compound, symmetry, case, functional, volume per atom [Å³/atom]
GaB3As4, P-3m1, -, PBEsol, 16
C₂GeLa₂Si₃W₄, I4mm, -, PBEsol, 16
TiRu3Al2, Cmmm, -, PBEsol, 13
SiZn₄, Cmmm, -, r2SCAN, 16
Ba₂In₃Mg, Cm, "(001) biaxial strain, ε = -0.75%", HISS, 33
Al₄Ga₃InSb₈, R3m, -, HSE06, 30
IMgNaTe, P3m1, -, LDA, 32
HgMg₂Se₅Zn₂, R3m, "ε_[112̄0] = +2%, uniaxial", r2SCAN, 26